1. zinc-blende GaSb (F-43m), Si on Sb's site, charge -1: HSE silicon–gallium distance for the 4 closest gallium neighbors 2.43 Å, radial force constant kr between Si and each of its 4 nearest Ga neighbours 6.5 eV/Å²
2. GaN, substitutional Si on the N site, charge state -1: r²SCAN silicon–gallium distance for the 4 closest gallium neighbors 2.19 Å, radial force constant kr between Si and each of its 4 nearest Ga neighbours 14.6 eV/Å²